When Bi2I2STe [Pm, #6] is calculated with rVV10, the Hill shear modulus is 9.38 GPa, the E_VRH is 24.39 GPa and the Poisson's ratio (Voigt–Reuss–Hill average) is 0.300.
When CdHgV2O6 [P1] is calculated with PET-MAD-S 1.6+D3(BJ) (machine-learned potential), the Hill shear modulus is 14.65 GPa, the E_VRH is 40.31 GPa, the highest phonon frequency at q = 0 for the cell used in the calculation is 970.4 cm^-1, the Poisson's ratio (Voigt–Reuss–Hill average) is 0.376, the polycrystalline longitudinal sound velocity is 3.582 km s⁻¹ and the polycrystalline transverse sound velocity is 1.597 km s⁻¹.
We ran PET-OMAD-S (machine-learned potential) on NbS4Ta [I41md, #109] (remark: doubtful: the cell is unstable against strain in DFT) and found that its Hill shear modulus is 46.65 GPa, its E_VRH is 123.3 GPa, its Poisson's ratio (Voigt–Reuss–Hill average) is 0.322, its polycrystalline longitudinal sound velocity is 5.588 km s⁻¹, its polycrystalline transverse sound velocity is 2.863 km s⁻¹ and its Debye temperature derived from elastic moduli is 354.4 K.
When AlAsInP [P2221, #17] is calculated with HSE, the Hill shear modulus is 39.51 GPa, the E_VRH is 100.4 GPa, the Poisson's ratio (Voigt–Reuss–Hill average) is 0.271, the empirical-model Hv is 5.965 GPa, the polycrystalline longitudinal sound velocity is 5.431 km s⁻¹ and the polycrystalline transverse sound velocity is 3.043 km s⁻¹.
We ran PET-OMat-S (machine-learned potential) on Al2CoHf2Ir2Ni [P-4m2, #115] and found that its Hill shear modulus is 51.15 GPa, its E_VRH is 140.6 GPa, its stiffness matrix element C11 is 273.8 GPa, its stiffness matrix element C12 is 116.7 GPa, its stiffness matrix element C13 is 168.6 GPa and its stiffness matrix element C33 is 221.6 GPa.
When Ge4S4SnTe [R3m, #160] is calculated with PET-OMAD-S (machine-learned potential), the Hill shear modulus is 22.59 GPa, the E_VRH is 57.82 GPa, the stiffness matrix element C11 is 92.00 GPa, the stiffness matrix element C12 is 25.00 GPa, the stiffness matrix element C13 is 34.83 GPa and the stiffness matrix element C33 is 43.44 GPa.
We ran PET-OMat-S (machine-learned potential) on La3Au3Al4Ga2 [Cm] and found that its Hill shear modulus is 38.10 GPa, its E_VRH is 96.56 GPa, its highest phonon frequency at q = 0 for the cell used in the calculation is 301.8 cm^-1, its LaAuGa2–LaAuAl2 mixing energy (R-3m endmembers as reference) is 0.086 meV/atom, its Poisson's ratio (Voigt–Reuss–Hill average) is 0.267 and its polycrystalline longitudinal sound velocity is 3.949 km s⁻¹.
When Fe12Co3Ni [Pm-3m] is calculated with EAM (force field), the Hill shear modulus is 72.20 GPa, the E_VRH is 190.3 GPa, the highest phonon frequency at q = 0 for the cell used in the calculation is 316.1 cm^-1, the Fe3Co–Fe3Ni mixing energy (Fm-3m endmembers as reference) is 0.076 meV/atom, the Poisson's ratio (Voigt–Reuss–Hill average) is 0.318 and the polycrystalline longitudinal sound velocity is 5.773 km s⁻¹.
We ran MACE-MPA-0 (machine-learned potential) on Sb3SnTe4Y8 [R-3m, #166] and found that its Hill shear modulus is 31.59 GPa, its E_VRH is 79.59 GPa, its stiffness matrix element C11 is 96.07 GPa, its stiffness matrix element C12 is 29.44 GPa, its stiffness matrix element C13 is 41.87 GPa and its stiffness matrix element C33 is 78.60 GPa.
When GeMg2O6Si [C2/m, #12] is calculated with rigid-ion Morse (force field), the Hill shear modulus is 71.94 GPa, the E_VRH is 193.1 GPa, the highest phonon frequency at q = 0 for the cell used in the calculation is 877.1 cm^-1, the MgSiO3–MgGeO3 mixing energy (Cmcm endmembers as reference) is 4.550 meV/atom, the Poisson's ratio (Voigt–Reuss–Hill average) is 0.342 and the polycrystalline longitudinal sound velocity is 8.153 km s⁻¹.
We ran PET-OMAD-S (machine-learned potential) on AgPd3Si4Zn2 [C2, #5] and found that its Hill shear modulus is 41.40 GPa, its E_VRH is 111.5 GPa, its highest phonon frequency at q = 0 for the cell used in the calculation is 428.3 cm^-1, its Pd2ZnSi2–Ag2ZnSi2 mixing energy (C2/m endmembers as reference) is 0.914 meV/atom, its Poisson's ratio (Voigt–Reuss–Hill average) is 0.347 and its polycrystalline longitudinal sound velocity is 5.059 km s⁻¹.
When F2NbS2 [P-1, #2] is calculated with rVV10, the Hill shear modulus is 22.22 GPa, the E_VRH is 56.66 GPa and the Poisson's ratio (Voigt–Reuss–Hill average) is 0.275.
When AgHg2BSe4 [I-4] is calculated with r²SCAN, the Hill shear modulus is 17.01 GPa, the E_VRH is 46.68 GPa, the stiffness matrix element C11 is 78.11 GPa, the stiffness matrix element C12 is 51.96 GPa, the stiffness matrix element C13 is 52.49 GPa and the stiffness matrix element C33 is 75.72 GPa.
When In4Mg5Pd4 [I4/m, #87] is calculated with SevenNet-0 (machine-learned potential), the Hill shear modulus is 8.99 GPa, the E_VRH is 25.50 GPa, the stiffness matrix element C11 is 70.04 GPa, the stiffness matrix element C12 is 52.81 GPa, the stiffness matrix element C13 is 53.13 GPa and the stiffness matrix element C33 is 49.62 GPa.
When CrRu5Si4 [P4/mmm, #123] is calculated with PET-OMat-S (machine-learned potential) (remark: not the ground state), the Hill shear modulus is 116.6 GPa, the E_VRH is 300.6 GPa, the stiffness matrix element C11 is 431.3 GPa, the stiffness matrix element C12 is 112.3 GPa, the stiffness matrix element C13 is 154.4 GPa and the stiffness matrix element C33 is 432.9 GPa.
When AlInSe3 [R3m, #160] is calculated with PET-OMAD-S+D3(BJ) (machine-learned potential), the Hill shear modulus is 21.67 GPa, the E_VRH is 56.42 GPa, the stiffness matrix element C11 is 96.05 GPa, the stiffness matrix element C12 is 38.41 GPa, the stiffness matrix element C13 is 26.15 GPa and the stiffness matrix element C33 is 64.73 GPa.